formula; symmetry; system; functional; remark; result
PtAl2; Fm-3m; Fe on Al's site, rich limits set by the pure elements or spontaneous vacancies, ignoring other compounds; PBEsol on r2SCAN geometries; not checked against measurements; "solution energy (Pt-rich, Fe from bulk Fe) 0.59 eV; solution energy (Al-rich, Fe from bulk Fe) 1.89 eV"
TiSi₂ (titanium disilicide); Cmcm; Ta in an interstitial position; r2SCAN; "not checked against measurements; it pushes an atom of Ti off its site"; solution energy (against bulk Ta) 4.71 eV
interstitial Ti in amorphous LaAlO₃; -; charge +4, Fermi level at mid-gap, mean over cells' lowest sites; HSE06 on r2SCAN geometries; "not checked against measurements; a learned potential made the glass"; solution energy (against a free Ti atom) -8.29 eV
HfAl₂O₅ with an amorphous structure; -; one N2 molecule, at one cell's lowest site, centred 2.13 Å from the nearest atom of the undisturbed glass, closest contact N to Al 2.20 Å; PBE0-D3(BJ) on r2SCAN+rVV10 geometries; "not checked against measurements; a learned potential made the glass; bonds of the glass change; for the intact gas, which may also react with the glass"; solution energy (from the free gas, negative if bound) 1.85 eV
tantalum nitride Ta₄N₅; I4/m; Ir atom occupying a Ta lattice site; RPBE on r2SCAN geometries; not checked against measurements; solution energy (against bulk Ir and bulk Ta) 5.16 eV
RuTi; Pm-3m; Si on Ti's site, rich limits set by the pure elements or spontaneous vacancies, ignoring other compounds; r2SCAN; not checked against measurements; "solution energy (Ru-rich, Si from bulk Si) -1.86 eV; solution energy (Ti-rich, Si from bulk Si) -0.16 eV"
TaSi₂ (tantalum disilicide); P6₂22; Sc atom occupying a Ta lattice site, rich limits set by the pure elements or spontaneous vacancies, ignoring other compounds; RPBE on r2SCAN geometries; not checked against measurements; "solution energy (Ta-rich, Sc from bulk Sc) 0.16 eV; solution energy (Si-rich, Sc from bulk Sc) -1.17 eV"
interstitial Y in amorphous Ta₂O₅; -; charge +3, Fermi level at mid-gap, mean over cells' lowest sites; r2SCAN; "not checked against measurements; a learned potential made the glass"; "solution energy (against bulk Y) -7.45 eV; solution energy (against a free Y atom) -11.56 eV"
WSi2; I4/mmm; interstitial Rh; optB86b-vdW on r2SCAN geometries; "not checked against measurements; may not be converged with the cell's size"; solution energy (against bulk Rh) 3.55 eV
TiAl₃ (titanium trialuminide); I4/mmm; Bi atom occupying an Al lattice site, the lowest of the inequivalent sites, rich limits set by the pure elements or spontaneous vacancies, ignoring other compounds; optB86b-vdW on r2SCAN geometries; not checked against measurements; "solution energy (Ti-rich, Bi from bulk Bi) 0.69 eV; solution energy (Al-rich, Bi from bulk Bi) 1.22 eV"
interstitial K in amorphous Ti₃₅Al₁₅N₅₀; -; relaxed from the largest voids, mean over sites; r2SCAN; "not checked against measurements; a learned potential made the glass"; solution energy (against bulk K) 2.14 eV
In₂O₃ with an amorphous structure; -; one He atom, at one cell's lowest site, centred 2.41 Å from the nearest atom of the undisturbed glass, closest contact He to O 2.50 Å; rev-vdW-DF2 on r2SCAN+rVV10 geometries; "not checked against measurements; a learned potential made the glass"; solution energy (from the free gas, negative if bound) 0.25 eV